Simulation summary

oxygen on Co(0001) at -4.5% strain by r2SCAN (VASP) => energy of adsorption of oxygen at 1/4 ML surface coverage -2.57 eV, differential adsorption energy of oxygen on going from 1/4 to 1/2 monolayer -1.34 eV
Ru (10-13) GB structure 2 with C_i at site 2 by r2SCAN (CP2K, on a learned potential's structure, mesh ang: 28, transmission mesh ang: 130) => GB resistance-area product (RA) 0.75 fΩ m²
S-doped Ru (11-22) GB (interstitial site 2) by r2SCAN (VASP, on a learned potential's structure, cutoff ev: 450, mesh ang: 32, semicore: True) => segregation energy normalised per defect 0.1 eV
oxygen on a monolayer of Rh on Os(0001) at -1.3% strain by the mean of r2SCAN and BEEF-vdW => energy of adsorption of oxygen at 1/4 ML surface coverage -1.86 eV, perpendicular O vibrational frequency at 1/4 ML 503 cm⁻¹, energy of interchanging the first and second layers of the O-covered surface 0.071 eV/atom
Cu Σ19(331) GB with S substituting for Cu at the compressed site by LDA (VASP, on a learned potential's structure, mesh ang: 32) => segregation energy normalised per defect -0.51 eV
Al for Si in plane 2 (site 3, with 1 Ti and 4 Si as neighbours) at a contact of amorphous Ti0.50Si0.50 on Si, sample 7 by HSE06 with spin–orbit coupling => E_seg (bulk → site) -1.38 eV, electron injection barrier shift 0.270 eV
a (21-30) grain boundary in Ru with S in hole 1 and O in hole 3 by r²SCAN => excess volume Vex 0.764 angstrom, GB resistance-area product (RA) 1.185 fΩ m²
boron dopant replacing germanium at site 6 of plane 1, next to 1 Ti, 1 Ge and 2 Si atoms, in an amorphous Ti0.50(Si,Ge)0.50 contact to Si0.5Ge0.5 (wide sample 6) by r²SCAN => ΔV on dopant incorporation -17.2 Å^3, energy retained once the dopant has been removed 0.0026 eV, magnitude of the volume change remaining once the dopant is removed 2.0 Å^3